DFT results

With HSE06, we obtain for the neutral hafnium vacancy in HfPd2Pt in P4/mmm, No. 123 (32-atom simulation cell, with respect to the elemental phases) (remark: doubtful: it includes the strain energy of another functional's geometry) an energy of formation of 4.43 eV.
Calculations on a neutral yttrium antisite on the aluminum site in Al3CuNiPdY3 in P3, No. 143 (27-atom simulation cell, with respect to the elemental phases) with vdW-DF-cx (remark: doubtful: it includes the strain energy of another functional's geometry) yield an energy of formation of 1.20 eV.
With PET-OMAD-S (machine-learned potential), we obtain for the neutral gold vacancy (next to 4 Ag and 8 Au) in AgAu2 in I41/amd, No. 141 (24-site supercell, μ_Ag at the Ag-rich limit) an energy of formation of 0.67 eV.
Calculations on neutral interstitial silicon in AlB2-type thorium disilicide (24-site supercell, μ_Si at the Si-rich limit) with HSE06 (remark: doubtful: it includes the strain energy of another functional's geometry) yield an energy of formation of 3.92 eV.
Calculations on a neutral oxygen interstitial defect in CsCl-type PdSc (32-site supercell, μ_Sc at the Sc-rich limit) with HSE06 (remark: doubtful: it includes the strain energy of another functional's geometry) yield an energy of formation of -3.42 eV.
Calculations on a neutral sulfur antisite on the selenium site (site 5 of 5) in SSe7Zn8 in Cm, No. 8 (32-atom simulation cell, with respect to the elemental phases) with LDA (remark: doubtful: it includes the strain energy of another functional's geometry) yield an energy of formation of -0.30 eV.
Calculations on neutral interstitial barium in Ba6SSe3Te2 in C2/m, No. 12 (36-atom simulation cell, with respect to the elemental phases) with MACE-MPA-0 (machine-learned potential) yield an energy of formation of 2.16 eV.
Calculations on the neutral aluminum vacancy (site 2 of 2) in Al4Co5Mn in P4/mmm, No. 123 (40-atom simulation cell, with respect to the elemental phases) with MACE-MPA-0 (machine-learned potential) yield an energy of formation of 3.36 eV.